Calculations on HfNb2Ru3N6 [P312, trigonal] with PBEsol yield a V/N of 10.2 Å³/atom.
Calculations on VSTe [P3m1] with r²SCAN+rVV10 yield a magnetic moment per atom of 0.45 μB per atom.
With r²SCAN, we obtain for TaV2Ir3Rh3Zn3 [Imm2, orthorhombic] a D(E) averaged from about 0.4 eV below to about 0.4 eV above EF of 0.435 states/eV per atom, a max. Γ phonon freq. (computed cell) of 246.0 cm⁻¹ and a mixing enthalpy with respect to I-4m2 TaIrRhZn and I-4m2 VIrRhZn of 1.709 meV/atom.
Calculations on ordered PtS1.5Te0.5 [P3m1, trigonal] with BEEF-vdW (remark: doubtful: it relaxed to a cell whose proportions differ from the given one's by over 8%) yield a heat of formation of -0.30 eV atom⁻¹.
With r²SCAN, we obtain for Lu2SiSe [P4/mmm, tetragonal] a D(E) averaged from about 0.2 eV below to about 0.2 eV above EF of 0.172 states/eV per atom, a ⟨vF⟩ of 5.981 10⁵ m/s, a ħω_p (directional average) of 3.031 eV, an in-plane Drude plasma frequency of 2.993 eV, an unscreened plasma frequency along c of 3.105 eV and a ⟨ρλ⟩ (orientational average) of 36.49 10⁻¹⁶ Ω m².
Calculations on ordered Sn0.25Si0.75 [P-6m2, hexagonal] (cell parameters taken from GeSi3) with HSE06 yield a D(E) averaged from about 0.2 eV below to about 0.2 eV above EF of 0.089 states/eV per atom.
Calculations on Cd2HfSnO6 [R3] with HSE06 yield a calculated energy band gap of 3.61 eV.
Calculations on CsZn2BO3Cl2 [R32] (-0.5% biaxial strain in the (0001) plane) with PBEsol (remark: without LO-TO splitting) yield a top zone-centre optical mode of 1252 cm⁻¹.
Calculations on BaMgTiSe4 [P4/nbm] with r²SCAN (remark: without LO-TO splitting) yield a top zone-centre optical mode of 381 cm⁻¹.
With HSE06, we obtain for L21 TiPd2In an elastic tensor component C44 of 68.56 GPa and an isotropic Poisson ratio (VRH) of 0.392.
With r²SCAN, we obtain for In2PBi [R3m] (on the lattice of In2PSb) a minimum optical phonon frequency ω_min at the Γ point (imaginary modes negative) of 15.61 cm⁻¹.
With PBEsol, we obtain for ordered Hg0.5Zn0.5Te [I-42d, tetragonal] a V/N of 30.9 Å³/atom.